Calculated properties

At the Meep, on r2SCAN level, As6 Ru7 Ti4 (space group Im-3m) shows a wire-grid extinction ratio (ER) at λ = 365 nm of 37.7 dB and a TM transmittance of the wire-grid polarizer at 365 nm of 65 %.
At the Meep, on r2SCAN with the gap of HSE06 level, half-Heusler NbIrGe (space group F-43m) shows a wire-grid extinction ratio (ER) at λ = 365 nm of 53.8 dB and a TM transmittance of the wire-grid polarizer at 365 nm of 57 %.
According to an index that was given by hand, Ir2 Sb2 Sc1 V1 (space group I-42d) (gap: HSE06, wavelength: 365, period: 100, width: 30, height: 150) (remark: with an index that was given by hand) has a wire-grid extinction ratio (ER) at λ = 365 nm of 59.7 dB, a TM transmittance of the wire-grid polarizer at 365 nm of 59 %, a film refractive index at 365 nm of 3.93 and an Im(ñ) of the film at 365 nm of 2.43.
According to Meep, on r2SCAN with the gap of G0W0@r2SCAN, Al1 Ga1 Ru1 (space group Fdd2) (gap: G0W0, wavelength: 365, period: 100, width: 30, height: 150) has a wire-grid extinction ratio (ER) at λ = 365 nm of 40.6 dB and a TM transmittance of the wire-grid polarizer at 365 nm of 62 %.
According to Meep, on r2SCAN with the gap of HSE06, O1 Si1 Tm1 (space group P6_3mc) has a wire-grid extinction ratio (ER) at λ = 365 nm of 28.3 dB and a TM transmittance of the wire-grid polarizer at 365 nm of 60 %.
According to Meep, on r2SCAN with the gap of HSE06, Sr3Mg2CdZn3Sb6 (space group P31m) (gap: HSE06, wavelength: 365, period: 100, width: 27, height: 150) has a wire-grid extinction ratio (ER) at λ = 365 nm of 56.9 dB and a TM transmittance of the wire-grid polarizer at 365 nm of 65 %.
At the an index that was given by hand level, TaIrGe (space group F-43m) (gap: HSE06, wavelength: 365, period: 100, width: 30, height: 150) (remark: a lower bound, with an index that was given by hand) shows a wire-grid extinction ratio (ER) at λ = 365 nm of 67.6 dB.
According to Meep, on r2SCAN+U with the gap of HSE06, nickel(III) oxide (Ni2O3) (space group R-3) has a wire-grid extinction ratio (ER) at λ = 365 nm of 22.6 dB and a TM transmittance of the wire-grid polarizer at 365 nm of 67 %.
At the Meep, on r2SCAN+rVV10 with the gap of HSE06 level, half-Heusler HfCoBi (space group F-43m) shows a wire-grid extinction ratio (ER) at λ = 365 nm of 52.2 dB and a TM transmittance of the wire-grid polarizer at 365 nm of 56 %.
At the Meep, on r2SCAN level, ThCr2Si2-type BaRu2As2 shows a wire-grid extinction ratio (ER) at λ = 365 nm of 16.8 dB and a TM transmittance of the wire-grid polarizer at 365 nm of 65 %.
According to an index that was given by hand, Ni4 Rh1 Ru2 (space group I4/mmm) (gap: HSE06, wavelength: 365, period: 100, width: 30, height: 150) (remark: with an index that was given by hand) has a wire-grid extinction ratio (ER) at λ = 365 nm of 43.4 dB, a TM transmittance of the wire-grid polarizer at 365 nm of 62 %, a film refractive index at 365 nm of 3.49 and an Im(ñ) of the film at 365 nm of 2.86.
According to Meep, on r2SCAN, O2 Pb1 Th2 (space group P-3m1) has a wire-grid extinction ratio (ER) at λ = 365 nm of 18.2 dB and a TM transmittance of the wire-grid polarizer at 365 nm of 65 %.
According to Meep, on r2SCAN, Mo1 Si4 W1 (space group P4/mmm) has a wire-grid extinction ratio (ER) at λ = 365 nm of 50.7 dB and a TM transmittance of the wire-grid polarizer at 365 nm of 52 %.
At the Meep, on r2SCAN+U with the gap of HSE06 level, iron oxybromide (FeOBr) (space group Pmmn) shows a wire-grid extinction ratio (ER) at λ = 365 nm of 10.4 dB and a TM transmittance of the wire-grid polarizer at 365 nm of 79 %.
At the Meep, on r2SCAN with the gap of G0W0@r2SCAN level, Bi2Se2S (space group R-3m) (gap: G0W0, wavelength: 365, period: 100, width: 30, height: 150) shows a wire-grid extinction ratio (ER) at λ = 365 nm of 49.7 dB and a TM transmittance of the wire-grid polarizer at 365 nm of 56 %.
According to Meep, on r2SCAN, MnCuSi2P4 (space group I-4) has a wire-grid extinction ratio (ER) at λ = 365 nm of 27.3 dB and a TM transmittance of the wire-grid polarizer at 365 nm of 66 %.
At the Meep, on r2SCAN level, B2 Ni2 Ta1 W1 (space group P2_1/m) shows a wire-grid extinction ratio (ER) at λ = 365 nm of 36.9 dB and a TM transmittance of the wire-grid polarizer at 365 nm of 64 %.
According to Meep, on r2SCAN with the gap of HSE06, Al1 Ca3 Sb3 (space group Pnma) has a wire-grid extinction ratio (ER) at λ = 365 nm of 46.5 dB and a TM transmittance of the wire-grid polarizer at 365 nm of 61 %.
According to Meep, on r2SCAN, Mo3 N2 (space group Fddd) has a wire-grid extinction ratio (ER) at λ = 365 nm of 45.5 dB and a TM transmittance of the wire-grid polarizer at 365 nm of 61 %.
According to Meep, on r2SCAN with the gap of G0W0@r2SCAN, As1 Rh4 Sc3 Te3 Ti1 (space group P-42m) (gap: G0W0, wavelength: 365, period: 100, width: 30, height: 150) has a wire-grid extinction ratio (ER) at λ = 365 nm of 36.1 dB and a TM transmittance of the wire-grid polarizer at 365 nm of 63 %.
At the Meep, on r2SCAN level, As1 In1 Sn3 (space group Pmn2_1) (gap: HSE06, wavelength: 365, period: 100, width: 30, height: 150) shows a wire-grid extinction ratio (ER) at λ = 365 nm of 47.5 dB and a TM transmittance of the wire-grid polarizer at 365 nm of 61 %.
According to Meep, on r2SCAN, Os1 Sb1 Zr1 (space group F-43m) has a wire-grid extinction ratio (ER) at λ = 365 nm of 41.0 dB and a TM transmittance of the wire-grid polarizer at 365 nm of 61 %.
At the Meep, on r2SCAN+U with the gap of HSE06 level, vanadium dioxide(M1) shows a wire-grid extinction ratio (ER) at λ = 365 nm of 7.3 dB and a TM transmittance of the wire-grid polarizer at 365 nm of 84 %.
At the Meep, on r2SCAN level, ErNbRuOs (space group F-43m) shows a wire-grid extinction ratio (ER) at λ = 365 nm of 43.7 dB and a TM transmittance of the wire-grid polarizer at 365 nm of 62 %.
According to Meep, on r2SCAN, Cu1 Ge2 Li3 Zn2 (space group P-4m2) has a wire-grid extinction ratio (ER) at λ = 365 nm of 34.4 dB and a TM transmittance of the wire-grid polarizer at 365 nm of 70 %.
According to Meep, on r2SCAN with the gap of HSE06, Al1 As4 Cu1 Si2 (space group I-4) has a wire-grid extinction ratio (ER) at λ = 365 nm of 36.1 dB and a TM transmittance of the wire-grid polarizer at 365 nm of 62 %.
According to Meep, on r2SCAN, Ga4 Rh1 Si2 Sr1 (space group P4/mmm) has a wire-grid extinction ratio (ER) at λ = 365 nm of 33.3 dB and a TM transmittance of the wire-grid polarizer at 365 nm of 67 %.
According to Meep, on r2SCAN, B4 Rh2 Ru2 Sr1 (space group P-4) has a wire-grid extinction ratio (ER) at λ = 365 nm of 31.6 dB and a TM transmittance of the wire-grid polarizer at 365 nm of 65 %.
According to Meep, on r2SCAN with the gap of HSE06, Ir2 Si2 Ta1 V1 (space group P-4m2) has a wire-grid extinction ratio (ER) at λ = 365 nm of 48.7 dB and a TM transmittance of the wire-grid polarizer at 365 nm of 60 %.
At the Meep, on r2SCAN level, Ru2Os4Ir (space group P63/mmc) (gap: HSE06, wavelength: 365, period: 100, width: 30, height: 75) shows a wire-grid extinction ratio (ER) at λ = 365 nm of 21.3 dB and a TM transmittance of the wire-grid polarizer at 365 nm of 83 %.
According to Meep, on r2SCAN+rVV10, Cd5 Li6 Sb4 Sn1 (space group I-4) (gap: own, wavelength: 365, period: 100, width: 30, height: 150) has a wire-grid extinction ratio (ER) at λ = 365 nm of 50.5 dB and a TM transmittance of the wire-grid polarizer at 365 nm of 59 %.
At the Meep, on r2SCAN+rVV10 level, Ge1 In2 Li1 Sb1 (space group R3m) shows a wire-grid extinction ratio (ER) at λ = 365 nm of 47.8 dB and a TM transmittance of the wire-grid polarizer at 365 nm of 60 %.